{"compound": "amorphous In-Ga-Zn oxide (In:Ga:Zn = 10:1:1)", "system": "O atom (bonded to 3 In and 1 Zn; to 2 In and 1 Zn without the defect; 2.65 Å from the defect) at interstitial H (charge -1; as H on metal; nearest metals Zn at 1.8 Å, In at 2.0 Å, In at 2.1 Å, Zn at 3.2 Å and In at 3.3 Å)", "method": "LAK on r²SCAN geometries", "remark": "such values missed their lab check; a learned potential made the glass; usually not the lowest form at this charge", "C_Q(¹⁷O) [MHz]": 2.22}
{"compound": "non-crystalline In–Ga–Zn oxide with [In]:[Ga]:[Zn] = 1:3:2", "system": "O atom (bonded to 2 Ga; 3.53 Å from the defect) at interstitial H (charge -1; as H on metal; nearest metals Ga at 1.6 Å, Ga at 2.5 Å, Zn at 2.8 Å, Zn at 2.9 Å and Zn at 3.4 Å)", "method": "LAK on r²SCAN geometries", "remark": "such values missed their lab check; a learned potential made the glass; usually not the lowest form at this charge; includes a lasting rearrangement of the glass; the sign means little, as η is near 1", "C_Q(¹⁷O) [MHz]": -4.92}
{"compound": "non-crystalline In–Ga–Zn oxide with [In]:[Ga]:[Zn] = 1:4:1", "system": "O atom (bonded to 1 In and 2 Ga; to 1 In and 3 Ga without the defect; 3.30 Å from the defect) at interstitial H (charge +1; as a hydroxyl; nearest metals Ga at 2.5 Å, Ga at 2.5 Å, Ga at 2.7 Å, Ga at 2.7 Å and Ga at 2.8 Å)", "method": "HSE06 on r²SCAN geometries", "remark": "such values missed their lab check; a learned potential made the glass", "C_Q(¹⁷O) [MHz]": 3.83}
{"compound": "amorphous InGaZnO4", "system": "O atom (bonded to 1 In and 3 Zn; to 1 In and 2 Zn without the defect; 2.60 Å from the defect) at interstitial H (charge -1; as H on metal; nearest metals Zn at 1.8 Å, Ga at 1.8 Å, In at 2.1 Å, In at 2.7 Å and Zn at 3.1 Å)", "method": "HSE06 on r²SCAN geometries", "remark": "such values missed their lab check; a learned potential made the glass; usually not the lowest form at this charge", "C_Q(¹⁷O) [MHz]": -3.77}
{"compound": "amorphous In-Ga-Zn oxide (In:Ga:Zn = 5:1:3)", "system": "O atom (bonded to 4 In at 2.12 to 2.19 Å), defect-free, quenched sample 4", "method": "r2SCAN", "remark": "such values missed their lab check; a learned potential made the glass", "C_Q(¹⁷O) [MHz]": 2.60, "electric field gradient asymmetry parameter": 0.69}
{"compound": "amorphous Ga2O3", "system": "O atom (bonded to 3 Ga at 1.84 to 1.98 Å), defect-free, quenched sample 2", "method": "LAK on r²SCAN geometries", "remark": "such values missed their lab check; a learned potential made the glass", "C_Q(¹⁷O) [MHz]": 4.90}
{"compound": "a-In-Zn-O (cation ratio In:Zn = 2:1)", "system": "O atom (bonded to 2 In and 1 Zn at 1.99 to 2.15 Å), defect-free, quenched sample 1", "method": "r2SCAN", "remark": "such values missed their lab check; a learned potential made the glass", "C_Q(¹⁷O) [MHz]": 5.37, "electric field gradient asymmetry parameter": 0.13}
{"compound": "amorphous In-Ga-Zn oxide (In:Ga:Zn = 5:1:6)", "system": "O atom (bonded to 2 In and 2 Zn; 3.59 Å from the defect) at an O vacancy (charge +2; the missing O was bonded to 2 In and 2 Zn; nearest metals Zn at 2.0 Å, Zn at 2.4 Å, In at 2.4 Å, In at 2.7 Å and Zn at 3.0 Å)", "method": "r2SCAN", "remark": "such values missed their lab check; a learned potential made the glass", "C_Q(¹⁷O) [MHz]": 2.47, "electric field gradient asymmetry parameter": 0.43}
{"compound": "non-crystalline In–Ga–Zn oxide with [In]:[Ga]:[Zn] = 3:1:2", "system": "O atom (bonded to 2 In and 1 Ga; 3.00 Å from the defect) at interstitial H (charge +1; as a hydroxyl; nearest metals Zn at 2.3 Å, Zn at 2.3 Å, In at 2.6 Å, In at 2.9 Å and In at 3.0 Å)", "method": "LAK on r²SCAN geometries", "remark": "such values missed their lab check; a learned potential made the glass", "C_Q(¹⁷O) [MHz]": 4.65}
{"compound": "a-In-Zn-O (cation ratio In:Zn = 1:2)", "system": "O atom (bonded to 4 Zn; 2.91 Å from the defect) at interstitial H (charge +1; as a hydroxyl; nearest metals Zn at 2.5 Å, Zn at 2.6 Å, In at 2.6 Å, In at 2.6 Å and Zn at 2.8 Å)", "method": "HSE06 on r²SCAN geometries", "remark": "such values missed their lab check; a learned potential made the glass", "C_Q(¹⁷O) [MHz]": -1.10}
{"compound": "amorphous In-Ga-Zn oxide (In:Ga:Zn = 2:1:1)", "system": "O atom (neighbours Zn at 1.86 Å (which has 3 O), In at 2.19 Å (5 O), In at 2.28 Å (5 O), In at 2.47 Å (6 O); 3.86 Å from the defect) at an O vacancy (charge 0; the missing O was bonded to 3 In and 1 Ga; nearest metals In at 1.5 Å, In at 1.9 Å, Ga at 2.4 Å, In at 2.8 Å and Zn at 3.2 Å)", "method": "HSE06 on r²SCAN geometries", "remark": "such values missed their lab check; a learned potential made the glass; includes a lasting rearrangement of the glass", "C_Q(¹⁷O) [MHz]": -2.03, "electric field gradient asymmetry parameter": 0.71}
{"compound": "a-In-Ga-O (cation ratio In:Ga = 1:1)", "system": "O atom (bonded to 1 In and 2 Ga at 1.82 to 2.27 Å), defect-free, quenched sample 4", "method": "r2SCAN", "remark": "such values missed their lab check; a learned potential made the glass", "C_Q(¹⁷O) [MHz]": 5.28, "electric field gradient asymmetry parameter": 0.75}
{"compound": "non-crystalline In–Ga–Zn oxide with [In]:[Ga]:[Zn] = 4:1:1", "system": "O atom (bonded to 2 In and 1 Ga; 2.68 Å from the defect) at an O vacancy holding two H (charge +2; as one H on metal and a hydroxyl; the missing O was bonded to 3 In and 1 Ga; nearest metals In at 2.2 Å, In at 2.2 Å, In at 2.3 Å, Ga at 2.4 Å and In at 3.1 Å)", "method": "r2SCAN", "remark": "such values missed their lab check; a learned potential made the glass", "C_Q(¹⁷O) [MHz]": 5.31, "electric field gradient asymmetry parameter": 0.59}
{"compound": "non-crystalline In–Ga–Zn oxide with [In]:[Ga]:[Zn] = 2:3:1", "system": "O atom (bonded to 2 In, 1 Ga and 1 Zn at 1.96 to 2.31 Å), defect-free, quenched sample 2", "method": "r2SCAN", "remark": "such values missed their lab check; a learned potential made the glass", "C_Q(¹⁷O) [MHz]": 2.94, "electric field gradient asymmetry parameter": 0.43}
{"compound": "non-crystalline In–Ga–Zn oxide with [In]:[Ga]:[Zn] = 1:1:2", "system": "O atom (bonded to 2 In and 2 Zn at 1.97 to 2.18 Å), defect-free, quenched sample 1", "method": "r2SCAN", "remark": "such values missed their lab check; a learned potential made the glass", "C_Q(¹⁷O) [MHz]": -1.23, "electric field gradient asymmetry parameter": 0.69}
{"compound": "non-crystalline In–Ga–Zn oxide with [In]:[Ga]:[Zn] = 3:1:1", "system": "O atom (bonded to 3 In; 2.98 Å from the defect) at interstitial H (charge -1; as a hydroxyl; nearest metals In at 2.6 Å, In at 2.6 Å, In at 3.2 Å, Ga at 3.3 Å and Zn at 3.7 Å)", "method": "HSE06 on r²SCAN geometries", "remark": "such values missed their lab check; a learned potential made the glass; metals trap two of the electrons, and in HSE06 such forms are almost never as stable as charge +1", "C_Q(¹⁷O) [MHz]": 5.42}
{"compound": "non-crystalline In–Ga–Zn oxide with [In]:[Ga]:[Zn] = 1:3:6", "system": "O atom (bonded to 2 Ga and 2 Zn; to 1 Ga and 2 Zn without the defect; 3.56 Å from the defect) at interstitial H (charge +1; as a hydroxyl; nearest metals Zn at 2.4 Å, Zn at 2.5 Å, Zn at 2.6 Å, Zn at 2.8 Å and Zn at 2.9 Å)", "method": "LAK on r²SCAN geometries", "remark": "such values missed their lab check; a learned potential made the glass; includes a lasting rearrangement of the glass", "C_Q(¹⁷O) [MHz]": -3.00}
{"compound": "a-In-Zn-O (cation ratio In:Zn = 1:1)", "system": "O atom (bonded to 4 In; 3.99 Å from the defect) at interstitial H (charge +1; as a hydroxyl; nearest metals Zn at 2.2 Å, Zn at 2.3 Å, In at 2.4 Å, Zn at 2.8 Å and In at 2.9 Å)", "method": "HSE06 on r²SCAN geometries", "remark": "such values missed their lab check; a learned potential made the glass", "C_Q(¹⁷O) [MHz]": 2.61}
{"compound": "amorphous In-Ga-Zn oxide (In:Ga:Zn = 4:2:3)", "system": "O atom (bonded to 2 In and 2 Ga; 3.68 Å from the defect) at interstitial H (charge +1; as a hydroxyl; nearest metals Zn at 2.3 Å, In at 2.4 Å, Ga at 2.5 Å, Zn at 2.7 Å and In at 3.0 Å)", "method": "LAK on r²SCAN geometries", "remark": "such values missed their lab check; a learned potential made the glass; includes a lasting rearrangement of the glass", "C_Q(¹⁷O) [MHz]": 3.33}
{"compound": "non-crystalline In–Ga–Zn oxide with [In]:[Ga]:[Zn] = 1:2:1", "system": "O atom (bonded to 1 In and 2 Ga; 3.84 Å from the defect) at interstitial H (charge -1; as a hydroxyl; nearest metals Ga at 2.4 Å, In at 2.5 Å, Ga at 3.0 Å, In at 3.3 Å and Ga at 3.3 Å)", "method": "LAK on r²SCAN geometries", "remark": "such values missed their lab check; a learned potential made the glass; metals trap two of the electrons, and in HSE06 such forms are almost never as stable as charge +1; includes a lasting rearrangement of the glass", "C_Q(¹⁷O) [MHz]": 4.39}
{"compound": "amorphous In2O3", "system": "O atom (bonded to 4 In at 2.15 to 2.34 Å), defect-free, quenched sample 1", "method": "r2SCAN", "remark": "such values missed their lab check; a learned potential made the glass", "C_Q(¹⁷O) [MHz]": 4.73, "electric field gradient asymmetry parameter": 0.46}